TiSi (111) (Pnma, No. 62), outer planes as cut: Si/Si/Ti/Si at depths of 0.0/0.3/1.0/1.1 Å, axes: 6.5 × 3.6 × 5.0 Å
functional: RPBE//rev-vdW-DF2
remark: not checked against measurements
surface energy σ (at mid-range chemical potentials): 1.63 J/m2

a free-standing (101) film of 3 cation layers cut from tetragonal (P42/nmc) Hf0.5Zr0.5O2, indexed on a 3.6 × 3.6 × 5.2 Å cell, Hf and Zr in alternate planes, bare
functional: PBEsol on r2SCAN+rVV10 geometries
remark: not checked against measurements; it may have no barrier to the lower form; only metastable
surface energy σ (mean of both faces): 1.21 J/m2
ΔE vs. bulk monoclinic (P21/c): 673.0 meV per cation
magnitude of the vacuum-level step across the film: 0.04 eV

a free-standing (110) film of 8 cation layers cut from polar orthorhombic (Pca21) ZrO2, polar axis c, with 3 × (O replaced by 2 F) on each face per 37 Å² cell
functional: r2SCAN on r2SCAN+rVV10 geometries
remark: not checked against measurements; it may have no barrier to the lower form; only metastable
surface energy σ (mean of both faces, relative to the crystal and free HF and H2O at 0 K): -0.97 J/m2
energy measured from bulk monoclinic (P21/c) and reservoirs of free HF and H$_{2}$O at 0 K: -231.5 meV per cation
total-energy change per oxygen atom of the bare film replaced by 2 F, with uptake of HF and release of H$_{2}$O (exothermic if negative): -2.029 eV
magnitude of the vacuum-level step across the film: 0.13 eV

CoSi2, (375) surface, fluorite structure, unreconstructed, terrace ending in a whole Si-Co-Si layer, vicinal to (111), second lowest-energy edge termination in PBEsol at midway chemical potentials, whose least coordinated atom is Si with 5 neighbours, stoichiometric
functional: PBEsol
remark: not checked against measurements
surface energy σ: 2.12 J/m2

Mo$_{5}$Si$_{3}$ (110) (I4/mcm, No. 140), outer planes as cut: Si2/Mo2/Si/Mo2 at depths of 0.0/1.0/1.1/2.1 Å, axes: 9.7 × 9.7 × 4.9 Å
functional: RPBE//rev-vdW-DF2
remark: not checked against measurements
surface energy σ (at mid-range chemical potentials): 1.86 J/m2

free-standing (100) slab of nonpolar orthorhombic (Pbcn) HfO$_{2}$ with 6 cation layers, top and bottom surfaces each with 1 H$_{2}$O added per 30 Å², Miller indices of the 4.9 × 5.7 × 5.2 Å cell
functional: HSE06 on r2SCAN+rVV10 geometries
remark: the same calculation in r2SCAN+rVV10 missed its lab check
surface energy σ (mean of both faces, relative to the crystal and free H2O at 0 K): 0.90 J/m2
energy of adsorption on the initially bare film, per H$_{2}$O (negative when energetically favoured): -1.924 eV

PtSi (Pnma), (011) surface, outer planes as cut: Si2/Pt2/Pt2/Si2 at depths of 0.0/0.9/1.2/2.1 Å, axes: 5.7 × 3.6 × 6.0 Å
functional: r2SCAN+rVV10//rev-vdW-DF2
remark: not checked against measurements
surface energy σ: 1.51 J/m2

free-standing (110) film of 3 cation layers cut from zinc blende (F-43m) ZnO, clean slab, indexed to a 4.5 × 4.5 × 4.5 Å bulk cell
functional: LDA on r2SCAN+rVV10 geometries
remark: not checked against measurements
surface energy σ (mean of both faces): 1.25 J/m2
excess energy over wurtzite bulk (P63mc): 771.6 meV per cation
energy of the crystal that it was cut from relative to the bulk wurtzite (P63mc) phase: 13.2 meV per cation
magnitude of the vacuum-level step across the film: 0.00 eV

a free-standing (01-11) film of 4 cation layers cut from hexagonal (P-3m1) La2O3, indexed on a 3.9 × 3.9 × 6.1 Å cell, bare
functional: HSE06 on r2SCAN+rVV10 geometries
remark: not checked against measurements
surface energy σ (mean of both faces): 0.67 J/m2
energy relative to the bulk hexagonal (P-3m1) phase: 286.6 meV per cation
magnitude of the vacuum-level step across the film: 0.00 eV

unsupported ultrathin film of rutile-phase TiO$_{2}$ (P42/mnm) consisting of 6 cation planes parallel to (100), 2×2 cell, with 3 × (O replaced by 2 F) on each face per 54 Å² cell
functional: r2SCAN+rVV10
remark: not checked against measurements
surface energy σ (mean of both faces, relative to the crystal and free HF and H2O at 0 K): -0.28 J/m2
total-energy change per oxygen atom of the bare film replaced by 2 F, with uptake of HF and release of H$_{2}$O (exothermic if negative): -1.619 eV
magnitude of the vacuum-level step across the film: 0.01 eV
IE shift vs. bare film (from bulk E$_{v}$, avg. of both faces): 0.78 eV

PdAl (P213), (100) surface, outer planes as cut: AlPd/AlPd/Al/Pd at depths of 0.0/1.5/2.4/2.5 Å
functional: optB88-vdW//rev-vdW-DF2
remark: not checked against measurements
surface energy σ: 1.95 J/m2

ZrSi$_{2}$ (130) (Cmcm, No. 63), outer planes as cut: Si/Zr/Si/Si at depths of 0.0/0.1/0.3/1.7 Å, axes: 3.7 × 14.8 × 3.7 Å
functional: RPBE//rev-vdW-DF2
remark: not checked against measurements
surface energy σ: 2.17 J/m2

AlRu (Pm-3m, No. 221), (5 5 -1) surface, vicinal of (110), no reconstruction, lowest-energy step termination at mid-range μ in PBEsol, lowest CN = 7 (Al), Al step excess of +0.5 atoms per period over bulk and terrace contributions
functional: PBEsol
remark: not checked against measurements
surface energy σ (chemical potentials midway between the pure elements' limits): 2.54 J/m2

Mo (110) (Im-3m, No. 229), unreconstructed surface
functional: LDA on rescaled PBEsol geometries
remark: not checked against measurements
surface energy σ: 3.23 J/m2
experimental value: Mo (bcc, Im-3m): mean surface energy 2.2 J/m²

WSi$_{2}$ (102) (I4/mmm, No. 139), outer planes as cut: Si/W/Si/Si at depths of 0.0/0.4/0.8/1.2 Å, axes: 3.2 × 3.2 × 7.9 Å
functional: rev-vdW-DF2
remark: not checked against measurements
surface energy σ: 2.54 J/m2

Ru (01-19) (P6$_{3}$/mmc, No. 194), non-reconstructed, misoriented from the (0001) plane
functional: LDA on rescaled PBEsol geometries
remark: not checked against measurements
surface energy σ: 3.49 J/m2

TaAl$_{3}$ (101) (I4/mmm, No. 139), outer planes as cut: Al/Al/Ta/Al at depths of 0.0/0.9/1.8/2.6 Å, axes: 3.8 × 3.8 × 8.6 Å
functional: RPBE//rev-vdW-DF2
remark: not checked against measurements
surface energy σ (at mid-range chemical potentials): 1.73 J/m2

AlNi (430) (Pm-3m, No. 221), vicinal of (110), no reconstruction, lowest-energy step termination at mid-range μ in PBEsol, lowest CN = 8 (Al), Al step excess of +0.5 atoms per period over bulk and terrace contributions
functional: PBEsol
remark: not checked against measurements
surface energy σ (chemical potentials midway between the pure elements' limits): 1.91 J/m2

Al$_{3}$Nb (211) (I4/mmm, No. 139), outer planes as cut: Nb/Al/Al/Al at depths of 0.0/0.4/0.8/1.3 Å, axes: 3.8 × 3.8 × 8.6 Å
functional: rev-vdW-DF2
remark: not checked against measurements
surface energy σ (at mid-range chemical potentials): 2.66 J/m2
surface energy σ (Al-poor limit): 2.50 J/m2
surface energy σ (Al-rich limit): 2.82 J/m2

AlCu (111) (C2/m, No. 12), outer planes as cut: Cu/AlCu/Cu/Al2 at depths of 0.0/0.3/0.7/1.4 Å, axes: 12.1 × 4.1 × 6.9 Å
functional: RPBE//rev-vdW-DF2
remark: not checked against measurements
surface energy σ (at mid-range chemical potentials): 1.28 J/m2

Rh$_{2}$Si (111) (Pnma, No. 62), outer planes as cut: Rh/Rh/Si/Si at depths of 0.0/0.2/0.3/0.5 Å, axes: 5.5 × 3.9 × 7.4 Å
functional: RPBE//rev-vdW-DF2
remark: not checked against measurements
surface energy σ (at mid-range chemical potentials): 2.00 J/m2

Al$_{2}$Cu (211) (I4/mcm, No. 140), outer planes as cut: Al/Cu/Cu/Al at depths of 0.0/0.2/1.4/1.6 Å, axes: 6.0 × 6.0 × 4.9 Å
functional: RPBE//rev-vdW-DF2
remark: not checked against measurements; the surface reconstructs far from this termination
surface energy σ (at mid-range chemical potentials): 1.42 J/m2

unsupported (10-10) nanosheet of 3 cation layers taken from the wurtzite polymorph of AlN (P6_3mc), clean surface
functional: PBEsol in Quantum ESPRESSO on r2SCAN+rVV10 geometries
remark: not checked against measurements; it may have no barrier to the lower form; only metastable
surface energy σ (mean of both faces): 2.37 J/m2